First-principles data

- OH-terminated amorphous Al2O3 (7.2 OH nm⁻²), reaction O-H* + Ru(tmm)(CO)3 → O-Ru(CO)3(tmm·H)* (Ru(tmm)(CO)3 = tricarbonyl(trimethylenemethane)ruthenium) at a full inhibitor layer of (dimethylamino)trimethylsilane (bound by SiMe3(NMe2) + H* → SiC3H9* + C2H7N; 2.7 per nm²), A = 1.11 nm², P = 10 Pa: transition-state theory on r²SCAN+rVV10 (remark: not checked against measurements; one patch of a glass that a learned potential made; the product can fall back, so it assumes a further step that takes 1 s; the slab has a lower form; with estimated vibrations) base-10 logarithm of the per-site net rate in s⁻¹ at 150 °C, assuming no competing reactions -28.9, base-10 logarithm of the per-site net rate in s⁻¹ at 250 °C, assuming no competing reactions -26.1, base-10 logarithm of the per-site net rate in s⁻¹ at 350 °C, assuming no competing reactions -24.2
- OH-terminated amorphous HfO2 (6.7 OH nm⁻²), reaction Hf(NMe2)4 → HfC8H24N4(H)* (in which the surface's O-H bond parts, with what it took from the surface in brackets; Hf(NMe2)4 = tetrakis(dimethylamido)hafnium) at a full inhibitor layer of methanethiol (bound by MeSH + OH* → CH3S* + H2O; 3.3 per nm²), less one molecule per cell,, A = 1.19 nm², P = 10 Pa: transition-state theory on optB88-vdW//r²SCAN+rVV10 (remark: not checked against measurements; one patch of a glass that a learned potential made; the product can fall back, so it assumes a further step that takes 1 s; with estimated vibrations) base-10 logarithm of the per-site net rate in s⁻¹ at 150 °C, assuming no competing reactions 1.4, base-10 logarithm of the per-site net rate in s⁻¹ at 250 °C, assuming no competing reactions -2.9, base-10 logarithm of the per-site net rate in s⁻¹ at 350 °C, assuming no competing reactions -5.7
- amorphous Si3N4 with 4.3 NH2 and 4.3 NH per nm², reaction N-[C4H8O]* + Hf(OtBu)4 → N-Hf(OtBu)3* + [C4H8O]OtBu* (Hf(OtBu)4 = tetrakis(tert-butoxo)hafnium) at a full inhibitor layer of butanal (bound by butanal → C4H8O*; 0.9 per nm²), 1.16 nm² cell, gas at 10 Pa: transition-state theory on ωB97M-V//r²SCAN+rVV10 (remark: not checked against measurements; a higher saddle may lie on the way; an unconfirmed saddle; crowded by its periodic images; its edge-sharing tetrahedra may be unusually reactive; one patch of a glass that a learned potential made; the product can fall back, so it assumes a further step that takes 1 s; the slab has a lower form; with estimated vibrations) base-10 logarithm of the per-site net rate in s⁻¹ at 150 °C, assuming no competing reactions -21.5, base-10 logarithm of the per-site net rate in s⁻¹ at 250 °C, assuming no competing reactions -18.2, base-10 logarithm of the per-site net rate in s⁻¹ at 350 °C, assuming no competing reactions -18.4
- OH-terminated amorphous SiO2 (4.1 OH nm⁻²), reaction O-[C3H9Si]* + Ta(NMe2)5 → O-Ta(NMe2)4* + [C3H9Si]NMe2 (Ta(NMe2)5 = pentakis(dimethylamido)tantalum) at a full inhibitor layer of (dimethylamino)trimethylsilane (bound by SiMe3(NMe2) + H* → SiC3H9* + C2H7N; 2.8 per nm²), less one molecule per cell,, A = 1.45 nm², P = 10 Pa: transition-state theory on HSE06-D3(BJ)//r²SCAN+rVV10 (remark: not checked against measurements; a higher saddle may lie on the way; one patch of a glass that a learned potential made; the slab has a lower form; with estimated vibrations) base-10 logarithm of the per-site net rate in s⁻¹ at 150 °C, assuming no competing reactions -34.3, base-10 logarithm of the per-site net rate in s⁻¹ at 250 °C, assuming no competing reactions -28.6, base-10 logarithm of the per-site net rate in s⁻¹ at 350 °C, assuming no competing reactions -24.8
- clean (0001) facet of Ru, reaction Ta(NMe2)5 → Ta(NMe2)4* + NMe2* (Ta(NMe2)5 = pentakis(dimethylamido)tantalum) at a full inhibitor layer of acetylacetone (enol) (bound by Hacac → C5H7O2* + ½ H2; 2.5 per nm²), less one molecule per cell,, A = 1.57 nm², P = 10 Pa: transition-state theory on r²SCAN+rVV10 (remark: not checked against measurements; a product has no bond to the surface, and might desorb; with estimated vibrations) base-10 logarithm of the per-site net rate in s⁻¹ at 150 °C, assuming no competing reactions -25.5, base-10 logarithm of the per-site net rate in s⁻¹ at 250 °C, assuming no competing reactions -21.9, base-10 logarithm of the per-site net rate in s⁻¹ at 350 °C, assuming no competing reactions -19.9
- clean (110) facet of W, reaction [C2H5O]* + Ru(EtCp)2 → EtCp* + [C2H5O]Ru(EtCp) (Ru(EtCp)2 = bis(ethylcyclopentadienyl)ruthenium) at a full inhibitor layer of ethanol (bound by EtOH → C2H5O* + ½ H2; 6.7 per nm²), A = 1.48 nm², P = 10 Pa: transition-state theory on rev-vdW-DF2//r²SCAN+rVV10 (remark: not checked against measurements; an inhibitor lifts off the surface, over an unknown barrier; from a constrained structure, not a true saddle; the final products' energy is unknown; with estimated vibrations) base-10 logarithm of the per-site net rate in s⁻¹ at 150 °C, assuming no competing reactions -57.0, base-10 logarithm of the per-site net rate in s⁻¹ at 250 °C, assuming no competing reactions -46.5, base-10 logarithm of the per-site net rate in s⁻¹ at 350 °C, assuming no competing reactions -39.3